Simulation summary

Formula & Space group & System & Functional & Remark & Result \\
\hline
ordered PbS$_{0.75}$Te$_{0.25}$ & C2/m, monoclinic & +1.5% uniaxial strain parallel to [100] & r2SCAN & - & reciprocal of the direction-averaged inverse hole effective mass 0.160 m0 \\
C8H4As2 & P21/c & at 4 GPa & LDA & - & reciprocal of the direction-averaged inverse hole effective mass 0.738 m0 \\
SnFI & Pnma, orthorhombic & - & rVV10 & - & reciprocal of the direction-averaged inverse hole effective mass 1.067 m0; Voigt–Reuss–Hill shear modulus 8.81 GPa; modulus of elasticity (Hill average) 23.93 GPa; Voigt-Reuss-Hill Poisson ratio ν$_{VRH}$ 0.359; isotropic aggregate V$_P$ 2.717 km s⁻¹ \\
C18H8N4O2 & C2/m & at 2 GPa & r²SCAN+D3(BJ) & - & reciprocal of the direction-averaged inverse hole effective mass 1.725 m0 \\
IrSbP & P2$_1$/c, monoclinic & (001) biaxial strain, ε = +0.8% & r2SCAN & doubtful & reciprocal of the direction-averaged inverse hole effective mass 0.307 m0 \\
AuAlSiO4 & I-4 & - & LDA & - & reciprocal of the direction-averaged inverse hole effective mass 3.453 m0; C$_{11}$ 15.40 GPa; C$_{12}$ 181.5 GPa; C$_{13}$ 91.61 GPa; C$_{33}$ 139.6 GPa \\
SrCaFeN$_2$ & C2/m, monoclinic & -1.5% uniaxial strain parallel to [100] & PBEsol & - & reciprocal of the direction-averaged inverse hole effective mass 0.914 m0; max. atomic spin moment m$_s$ 2.080 μ_B; energy relative to the unstrained structure 0.550 meV per atom; tension-positive uniaxial stress -0.570 GPa \\
C$_4$H$_{10}$S & P1, triclinic & - & rVV10 & - & reciprocal of the direction-averaged inverse hole effective mass 4.040 m0 \\
Ga2Al4P3Sb3 & P-4m2 & -3.6% biaxial strain in the (001) plane, other dimensions held & PBEsol+D3 & doubtful: the gap is so narrow that the bands may be inverted & reciprocal of the direction-averaged inverse hole effective mass 0.209 m0 \\
post-perovskite MgGeO$_3$ & - & - & SCAN+rVV10 & - & reciprocal of the direction-averaged inverse hole effective mass 1.651 m0 \\
cotunnite HfO2 & Pnma & +1.5% biaxial strain in the (001) plane & GLLB-SC & - & reciprocal of the direction-averaged inverse hole effective mass 1.009 m0 \\
LiZrIrSi & F-43m & - & LDA (VWN) & - & reciprocal of the direction-averaged inverse hole effective mass 0.667 m0 \\
HfSiO$_4$ & Cmmm, orthorhombic & (010) biaxial strain, ε = +1.2% & LDA & - & reciprocal of the direction-averaged inverse hole effective mass 1.620 m0 \\
Mg$_3$ZnSn$_2$Si$_2$O$_{12}$ & P1, triclinic & - & LAK & doubtful: the cell isn't fully relaxed & reciprocal of the direction-averaged inverse hole effective mass 2.749 m0 \\
Pb3SrTa2S9 & P-3m1 & - & r2SCAN & - & reciprocal of the direction-averaged inverse hole effective mass 0.905 m0 \\
V2MoO8 & Cmm2 & +0.75% uniaxial strain along [100] & TASK & - & reciprocal of the direction-averaged inverse hole effective mass 1.976 m0 \\
C28H14O6 & P21/c & at 8 GPa & r²SCAN+D3(BJ) & - & reciprocal of the direction-averaged inverse hole effective mass 1.405 m0 \\
La$_4$Cu$_4$O$_4$SSe$_3$ & P4mm, tetragonal & +1.6% uniaxial strain parallel to [110] & PBEsol & - & reciprocal of the direction-averaged inverse hole effective mass 0.587 m0; energy relative to the unstrained structure 1.828 meV per atom; tension-positive uniaxial stress 2.190 GPa \\
Pb$_4$SSe$_2$Te & I-42m, tetragonal & - & LDA & doubtful: the gap is so narrow that the bands may be inverted & reciprocal of the direction-averaged inverse hole effective mass 0.502 m0 \\
ZrSn$_2$PtSe$_8$ & P2/m, monoclinic & - & BEEF-vdW & doubtful & reciprocal of the direction-averaged inverse hole effective mass 0.542 m0 \\
spinel ZnGa$_2$O$_4$ & Fd-3m, cubic & -0.8% uniaxial strain parallel to [001] & PBEsol+U & doubtful & reciprocal of the direction-averaged inverse hole effective mass 1.710 m0 \\
C$_{28}$H$_{12}$F$_4$N$_4$O$_2$S$_2$ & P-1, triclinic & - & r²SCAN+D3(BJ)-ATM & doubtful & reciprocal of the direction-averaged inverse hole effective mass 1.729 m0 \\
anticotunnite Li$_2$O & - & at 12 GPa & r2SCAN & - & reciprocal of the direction-averaged inverse hole effective mass 1.514 m0 \\
RbBaCl3 & P4/mbm & - & vdW-DF-cx & doubtful & reciprocal of the direction-averaged inverse hole effective mass 2.540 m0 \\
LiLa$_2$AuO$_2$Se$_2$ & P-4m2, tetragonal & - & r2SCAN & - & reciprocal of the direction-averaged inverse hole effective mass 0.556 m0 \\
CaCd$_3$Se$_2$Te$_2$ & P3m1, trigonal & - & WC & - & reciprocal of the direction-averaged inverse hole effective mass 0.393 m0 \\
InTlF$_6$ & R-3, rhombohedral & keeping the BiTlF$_6$ lattice & PBEsol & doubtful: it relaxed to a cell whose proportions differ from the given one's by over 8% & reciprocal of the direction-averaged inverse hole effective mass 1.377 m0; Voigt–Reuss–Hill shear modulus 18.14 GPa; modulus of elasticity (Hill average) 35.18 GPa; C$_{11}$ 27.29 GPa; C$_{12}$ -10.20 GPa \\
CuCd2ScTe4 & Ama2 & - & r2SCAN & - & reciprocal of the direction-averaged inverse hole effective mass 0.329 m0; E − E(I-42m ordering) 8.527 meV per atom \\
Mg$_2$CdS$_2$Te & Cmc2$_1$, orthorhombic & - & r2SCAN & doubtful & reciprocal of the direction-averaged inverse hole effective mass 2.042 m0 \\
NaAgH$_2$S$_2$ & Pm, monoclinic & - & PBEsol & - & reciprocal of the direction-averaged inverse hole effective mass 0.846 m0 \\
Xe & Im-3m & - & rVV10 & doubtful & reciprocal of the direction-averaged inverse hole effective mass 1.182 m0 \\
RaAs$_2$O$_6$ & P-31m, trigonal & - & TPSS & doubtful & reciprocal of the direction-averaged inverse hole effective mass 2.167 m0 \\